Crystal  Space group  Case  Functional  Remark  CBM depth below vacuum [eV]
ordered GeS0.5Se0.5  No. 26  isolated sheet, 2-layer slab  DFT (LDA)  doubtful  3.89